[hybrid DFT (HSE06)] GaAlN2, (010) film, about 8 Å thick, with B for the outermost Ga: computed band gap = 2.4 eV
[WC] Ba2Lu2O5 (Ima2), neutral Ba vacancy, 36-atom cell: computed largest gap near EF = 2.773 eV, computed energy gap between occupied and unoccupied states = 0.000 eV
[BEEF-vdW] HfV2SnS8 (Pm), sheet, layer number N = 1: work function Φ = 6.3 eV
[HISS] CaY2SnN (P4/mmm), neutral Sn_i defect, cell size N_atoms = 30: density of electronic states g(E) within roughly 0.4 eV on either side of the Fermi level = 0.259 states/eV per atom